[GGA-PBEsol] oldhamite (CaS): electron effective mass m* = 0.40 m₀